Computed values

* a single Ni adatom on monolayer MoS2: transition-state theory on r2SCAN+rVV10 (remark: this method missed its lab check on barriers) surface-diffusion hop rate per path, lowest-barrier direction, 25 °C 0.0026 s⁻¹, surface-diffusion hop rate per path, lowest-barrier direction, 100 °C 3.1 s⁻¹, surface-diffusion hop rate per path, lowest-barrier direction, 250 °C 9900 s⁻¹, surface-diffusion hop rate per path, lowest-barrier direction, 400 °C 880000 s⁻¹
* Ta single atom on pristine 1T-phase PtS₂ monolayer, free-standing: r2SCAN+rVV10 (remark: not checked against measurements) barrier to cross the sheet from its landing position 2.95 eV
* bulk Co (space group P63/mmc), etch reaction Co(s) + 2 Htfac(g) → Co(tfac)2(g) + H2(g) (tfac = trifluoroacetylacetonate): rev-vdW-DF2//r2SCAN+rVV10 (remark: only r2SCAN+rVV10 has a lab check's verdict; another spin state is close in energy) overall energy of reaction per atom etched 1.07 eV
* GaN in the NaCl (B1) structure containing 12.5% zinc and 12.5% silicon on the metal sites, stress-free, one quasi-random Ga36Zn6Si6N48 cell: HSE06 on r2SCAN+rVV10 geometries (remark: the same calculation in r2SCAN+rVV10 missed its lab check) energy difference from the wurtzite phase, E − E_wurtzite 874.8 meV per formula unit
* amorphous In-Ga-Zn-O (In:Ga:Zn = 3:1:2), In atom (bonded to 5 O; 2.87 Å from the defect) at an O vacancy (charge +2; the missing O was bonded to 3 In and 1 Zn; nearest metals Zn at 1.9 Å, In at 1.9 Å, In at 2.6 Å, In at 2.9 Å and In at 3.0 Å): DFT-r2SCAN (remark: such values missed their lab check, which had only other elements; a learned potential made the glass) C_Q(¹¹⁵In) -155 MHz, electric-field-gradient (EFG) asymmetry η 0.64
* β-Si3N4 (space group P63/m), interstitial Ta, in the growth that favours it most, with chemical potentials relative to the elements of -0.8 eV for Ta: r2SCAN with HSE06 band edges (remark: a lower state may be missing; the defect may not keep this charge in a larger cell; an unsure finite-size correction; not checked against measurements) defect formation energy at the valence band maximum (q = +5) 1.02 eV
* the aqueous cleavage of the Si-Si bond of Si(OH)3-SiH2OH (a cluster model of silicon) by water, 3 further explicit waters, in pure water, associative path: DLPNO-CCSD(T)/CBS//B3LYP-D4 plus ωB97M-V/SMD solvation (remark: this method missed its lab check) G_rel of the product complex (25 °C, reference: infinitely separated reactants) -113.9 kJ mol⁻¹
* tantalum nitride (space group P6̄m2, No. 187), Ru_N center: PBEsol on r2SCAN geometries (remark: not checked against measurements; may not be converged with the cell's size) solution energy of Ru relative to bulk Ru and N₂ 11.08 eV
* CH₃NH₂* dissociation to CH₂NH₂* + H* at the (111) surface of copper: harmonic transition-state theory on rev-vdW-DF2 (remark: this method missed its lab check on barriers) log10 of the forward rate constant in s⁻¹ at 200 °C -0.8, log10 of the forward rate constant in s⁻¹ at 300 °C 1.6, log10 of the forward rate constant in s⁻¹ at 400 °C 3.4, log10 of the reverse rate constant in s⁻¹ at 300 °C, per site at unit coverages 8.9, log10 of the reactive sticking coefficient at 300 °C -8.0
* methylated amorphous SiO₂ with 2.8 Si-CH₃/nm² and 1.4 OH/nm² (model of SiOCH), SnCl4 adsorbed, 1.45 nm² cell, gas at 10 Pa: transition-state theory on r2SCAN+rVV10 (remark: not checked against measurements; one patch of a glass that a learned potential made; the slab may have a lower form) log10(θ) at adsorption-desorption equilibrium for the intact molecule, 250 °C, reactions ignored -8.1
* reaction Ru(chd)(CO)3* + O* → Ru(chd)(CO)2* + CO2* on Ru(0001) precovered with 7.5 O per nm², 1.59 nm² cell, chd: 1,3-cyclohexadiene: harmonic transition-state theory on r2SCAN+rVV10//rev-vdW-DF2 (remark: the same calculation in rev-vdW-DF2 missed its lab check on clean surfaces' barriers; the barrier may be too low, as DFT didn't follow the whole path; DFT didn't follow the whole path; may be too fast, as any rise to the separated fragments isn't counted) log10 of the forward rate constant in site⁻¹ s⁻¹ at 200 °C and unit coverages -9.6, log10 of the forward rate constant in site⁻¹ s⁻¹ at 300 °C and unit coverages -5.6, log10 of the forward rate constant in site⁻¹ s⁻¹ at 400 °C and unit coverages -2.7
* single Mg atom on suspended graphene with a hexavacancy (one C6 ring missing) whose 6 rim atoms are each saturated with one F: r2SCAN+rVV10 (remark: not checked against measurements; a trap on the path costs more to leave) barrier to cross the sheet from its landing position 0.04 eV
* amorphous InGaZnO₄ quenched at 270 K/ps, Ga atom (bonded to 4 O; 3.40 Å from the defect) at interstitial H (charge +1; as a hydroxyl; nearest metals Ga at 2.5 Å, Zn at 2.5 Å, Ga at 2.7 Å, Ga at 3.4 Å and In at 3.4 Å): HSE06 on r2SCAN geometries (remark: such values missed their lab check; a learned potential made the glass) nuclear quadrupole coupling constant C_Q of ⁷¹Ga -20.5 MHz
* Ir(111) surface with a 1/4 ML (2×2) oxygen overlayer in fcc hollow sites, N atom (in C6H19N3Si; bonded to H, 2 C and Si) of reacted SiH(NMe2)3 (rearranged), coverage 0.98 per nm²: RPBE ΔSCF on r2SCAN+rVV10 geometries (remark: its lab check passed, but had no case like this; other products may be lower; the hole is probably overscreened in this small cell) Fermi-referenced N 1s XPS binding energy calibrated to a single measured peak 400.83 eV
* gaseous tert-butylhydrazine (tBuNHNH2), C atom (bonded to N and 3 C), isolated molecule: RPBE ΔSCF on r2SCAN+rVV10 geometries vacuum-referenced C 1s core-level binding energy calibrated against one experimental peak 291.18 eV, C 1s core-level shift with respect to C bound to 4 H atoms in gaseous CH₄ 0.34 eV
* c-silicon, Cr_Si center, neutral, 2 unpaired electrons: DFT-r2SCAN distance of the chromium atom from its nominal lattice position 0.00 Å
* rocksalt lutetium bismuthide, r2SCAN structure: LAK + Boltzmann transport with a constant relaxation time (remark: the same calculation in r2SCAN missed its lab check on Hall coefficients for a constant mean free path; without dispersion, so weakly bound layers or chains may lie too far apart; the mean Hall coefficient's sign depends on the scattering that is assumed) low-field ordinary Hall constant at 295 K (positive if hole-like) 16.7 ×10⁻¹⁰ m³/C
* clean (100) surface of tungsten, one impact of a neutral 15 eV He atom, incident along the normal, on a line that passes 1.86 Å from W at the top and 1.99 Å from W at the top, slab at 0 K: r2SCAN molecular dynamics (remark: one trajectory, not a mean) maximum penetration depth of He below the topmost surface atom (negative if above it) 1.23 Å, shortest distance reached between the projectile and any tungsten atom 1.15 Å, maximum E_recoil over all W atoms of the slab 1.41 eV
* gas-phase dissociative ionization e⁻ + AlMe2Et → AlMe2 + C2H5⁺ + 2 e⁻: ωB97M-V//ωB97X-D3(BJ) (remark: not checked against measurements) thermochemical threshold at 0 K 11.36 eV
* wurtzite AlN alloyed with Sr and Sn at 4.17% and 4.17% of the cation sites, respectively, stress-free, one quasi-random Al44Sr2Sn2N48 cell, uniform polarization reversal through the layered hexagonal structure: DFT-PBEsol (remark: the same calculation in r2SCAN+rVV10 missed its lab check; real films switch at far lower fields) E_c (intrinsic, max. path slope, forward) 28.1 MV/cm, intrinsic coercive field for backward switching, from the steepest slope of the energy path 28.5 MV/cm
* α-aluminum oxide, Cᵢ center, net spin 1 μB at charge -1 and 0 μB at charge -2: DD-r2SCAN (-1/-2) double acceptor level above the valence band 6.60 eV, (-1/-2) double acceptor level below the conduction band 3.55 eV
* single Ti atom on freestanding 1T-PtSe₂ monolayer with one Se vacancy in the top Se layer: HSE06+rVV10 on r2SCAN+rVV10 geometries (remark: the same calculation in r2SCAN+rVV10 missed its lab check; a lower state that displaces an atom of the sheet isn't counted) E_b at the lowest-energy site, relative to the free atom (positive = bound) 5.96 eV
* 4H-silicon carbide, Cᵢ center, 4H polytype, charge +1, spin 1/2, about C1 symmetry, nucleus: C with 1 C at 1.31 Å and 2 Si at 1.83 to 1.84 Å, part of the defect, 1.31 Å from the atom with the most spin: r2SCAN on HSE06 geometries Voronoi atomic spin population ρ 0.230 electrons
* amorphous In-Ga-Zn-O (In:Ga:Zn = 2:1:1), Zn atom (bonded to 4 O; 3.98 Å from the defect) at an O vacancy holding one H (charge +1; as H on metal; the missing O was bonded to 4 In; nearest metals In at 2.0 Å, In at 2.3 Å, In at 2.5 Å, In at 2.7 Å and In at 3.6 Å): DFT-r2SCAN (remark: not checked against measurements; a learned potential made the glass; without the cell's charged background, about 0.2 eV higher per unit of positive charge; with the core hole its sign may differ) initial-state Zn 1s core-level binding energy shift relative to the Zn average in the defect-free film -0.42 eV, initial-state zinc 1s core-electron binding energy minus that of the same atom without the defect 0.07 eV